Task: estimate the PBEsol result for a (10-10) surface slab of Ta2Nb (~12 Å slab cut parallel to {211} of the cubic parent structure, with Cr occupying the outermost Ta sites).
Answer: workfunction 4.09 eV

Q: What does PBEsol give for a (10-10) film of Sr2CaAg6 (about 7 Å thick ({11-20} on the underlying hexagonal axes), with Cu for the outermost Ag) (remark: doubtful: the k-mesh, or the interpolation on it, may be too coarse)?
A: The workfunction is 3.21 eV.

Task: estimate the r²SCAN result for a (110) slab of CoPt4Ni (P4/mmm, No. 123) (thickness t = 7.7 Å).
Answer: workfunction 5.25 eV

Task: estimate the HSE06 result for a (11-20) slab of V4AgGaC2 (P-6m2, No. 187) (thickness t = 4.3 Å).
Answer: workfunction 3.92 eV

Q: What does r²SCAN give for the (11-20) surface of AgIn3 (P-6m2) (9.7 Å film) (remark: doubtful: the cells may differ in a second way, such as a distortion that only some of them made, so their differences needn't come from the stated change)?
A: The workfunction is 4.03 eV.

Task: estimate the r²SCAN result for the (100) surface of SrZn2AlSi (I4mm) (6.4 Å film).
Answer: workfunction 3.68 eV

Q: What does PBEsol give for a (110) surface slab of Ru2Co2NiSi10 (ca. 9 Å thick, in the ordered crystal's own setting, outermost Co sites occupied by V)?
A: The workfunction is 4.08 eV.

Q: What does PBEsol+SOC give for a (100) slab of Mn4RhCo3 (I4/mmm, No. 139) (thickness t = 4.0 Å)?
A: The workfunction is 4.07 eV.

Q: What does HSE06 give for a (100) slab of Mg8Pd2Sn3 (Cmmm, No. 65) (thickness t = 8.7 Å)?
A: The workfunction is 3.98 eV.

Task: estimate the vdW-DF3-opt2 result for a (100) surface slab of HfPd2Cu (~8 Å slab cut parallel to {110} of the tetragonal parent structure, with Au occupying the outermost Cu sites).
Answer: workfunction 4.69 eV

Q: What does r²SCAN give for a (001) slab of RhIn4 (P4/mmm, No. 123) (thickness t = 12.0 Å)?
A: The workfunction is 3.82 eV.

Q: What does r²SCAN give for a (110) surface slab of Mg2AuAg (~9 Å thick)?
A: The workfunction is 4.05 eV.

Q: What does LDA give for a (11-20) slab of Hf2CSi (P6_3/mmc, No. 194) (thickness t = 4.9 Å)?
A: The workfunction is 3.16 eV.

Task: estimate the r²SCAN+SOC result for a (010) slab of Ir6Zn5Ge (Cmmm, No. 65) (thickness t = 12.7 Å).
Answer: workfunction 4.96 eV

Task: estimate the r²SCAN+D3(BJ)-ATM result for a (010) slab of Nb2IrPdSi2 (Pmc2_1, No. 26) (thickness t = 7.3 Å).
Answer: workfunction 4.52 eV

Task: estimate the AM05 result for a (10-10) slab of Ti3In3Al2 (P-62m, No. 189) (thickness t = 19.2 Å).
Answer: workfunction 3.52 eV

Q: What does r²SCAN+rVV10 give for the (001) surface of Ta6W5Al (Immm) (20.5 Å film)?
A: The workfunction is 5.09 eV.

Task: estimate the HSE06 result for a (311) slab of damiaoite (PtIn2) (thickness t = 7.7 Å).
Answer: workfunction 4.37 eV

Q: What does r²SCAN give for a (100) slab of HfPd4Au4 (I4/mmm, No. 139) (thickness t = 8.6 Å)?
A: The workfunction is 4.64 eV.

Q: What does HSE06 give for the (100) surface of MgY4In3 (I4/mmm) (5.2 Å film)?
A: The workfunction is 3.59 eV.

Task: estimate the HSE06 result for a (001) slab of Sc2TiNbGe2 (P-4m2, No. 115) (thickness t = 22.0 Å).
Answer: workfunction 2.79 eV

Q: What does HSE06 give for a (110) slab of PdAuSn (I4mm, No. 107) (thickness t = 10.0 Å)?
A: The workfunction is 4.63 eV.

Q: What does PBEsol give for a (100) slab of HfAuAg (P4/nmm, No. 129) (thickness t = 5.1 Å)?
A: The workfunction is 4.03 eV.

Q: What does PBEsol give for a (100) slab of FrNa2P (Pmmn, No. 59) (thickness t = 7.4 Å)?
A: The workfunction is 2.74 eV.

Q: What does SCAN+rVV10 give for a (10-10) slab of Mg6IrPd2 (P-3m1, No. 164) (thickness t = 7.9 Å)?
A: The workfunction is 3.85 eV.

Q: What does PBEsol give for the (10-10) surface of InSbTe2 (R-3m) (3.8 Å film)?
A: The workfunction is 4.76 eV.

Q: What does WC give for a (100) slab of TiVC (I-4m2, No. 119) (thickness t = 6.2 Å)?
A: The workfunction is 3.47 eV.

Q: What does r²SCAN give for a (001) slab of RhPt8Pd2 (C2/m, No. 12) (thickness t = 5.9 Å)?
A: The workfunction is 5.04 eV.

Q: What does PBEsol+D3(BJ) give for germanium replacing indium in a sheet of InS (indium monosulfide) (1 of 18 replaced) (remark: doubtful)?
A: The workfunction is 4.47 eV.

Q: What does HSE06 give for a (11-20) slab of CoPt2Cu (R3m, No. 160) (thickness t = 4.0 Å)?
A: The workfunction is 4.61 eV.

Task: estimate the HSEsol result for a (110) surface slab of MgYAuAg (~7 Å thick).
Answer: workfunction 3.44 eV

Task: estimate the PBEsol result for a (11-20) slab of Nb3WCN3 (P3m1, No. 156) (thickness t = 4.4 Å).
Answer: workfunction 4.03 eV